Computed values

1. Cu4In2Sn (R-3m), at 12 GPa: TASK calculated band gap 0.00 eV
2. SrPb2Te3 (P-3m1), in the unit cell of SrSn2Te3: DFT-r2SCAN calculated band gap 1.54 eV
3. Hg2Cd3Se3Te2 (R3m): DFT-PBEsol calculated band gap 0.00 eV
4. LaZr2Ir2 (I4/mmm): DFT-HSE06 calculated band gap 0.00 eV
5. Na3PuO4 (Fmmm), (001) biaxial strain, ε = +2.4%: SOGGA (remark: doubtful) calculated band gap 0.00 eV
6. AgHg2GaSe2S2 (P1), in the unit cell of AgHg2InSe2S2: DFT-PBEsol calculated band gap 0.00 eV
7. Sr2Pt3Sb4 (P-4m2): DFT-HSE06 calculated band gap 0.00 eV
8. SrTiO3 (I4/m): DFT-PBEsol calculated band gap 2.92 eV; vs observed: SrTiO3 (perovskite): band gap 3.2 eV (n-type anode, band-gap light photon energy)
9. TiMo3 (Fm-3m): PBEsol+DMFT calculated band gap 0.00 eV
10. TiCoPtAl (Pmma), -0.75% axial strain in the [010] direction: vdW-DF-C09 calculated band gap 0.00 eV
11. CuNCO (P2_1/m): GW (G0W0 from HSE06) calculated band gap 5.18 eV
12. PbSnTe2 (P4/mmm): GAM calculated band gap 0.41 eV
13. FePd5Sb (P4/mmm), -2.25% uniaxial strain along [110]: PBEsol+DMFT calculated band gap 0.00 eV
14. PbSnCd2Se4 (R3m): GW (G0W0 from r2SCAN) calculated band gap 0.48 eV
15. Al5B2P2As5 (R3m), (0001) biaxial strain, ε = +2%: SCAN calculated band gap 0.59 eV
16. GaAl2P3 (Cc), +1% uniaxial strain along [100]: DFT-HSE06 calculated band gap 2.26 eV
17. NbNi2Al5 (I4/mmm): DFT-PBEsol calculated band gap 0.00 eV
18. HP1-SiS2, applied [010]–[100] shear of +3.6%: evGW0@r2SCAN calculated band gap 5.16 eV
19. SnMo2S2Se4 (P3m1): r2SCAN+rVV10 calculated band gap 0.00 eV
20. C10H4Br2N4S4 (P2_1/c): DD-RSH-CAM calculated band gap 2.82 eV
21. LaLiCdAs2 (P3m1), -1.5% biaxial strain in the (0001) plane: DFT-HSE06 calculated band gap 1.13 eV
22. Be8HfNb3 (Fmmm): r2SCAN+SOC calculated band gap 0.00 eV
23. Cd5Zn2Se3Te4 (Imm2), in the unit cell of Pb5Zn2Se3Te4: DFT-HSE06 calculated band gap 0.00 eV
24. Ru2CoPt4Ti (P4/mmm): DFT-PBEsol (remark: not the ground state) calculated band gap 0.00 eV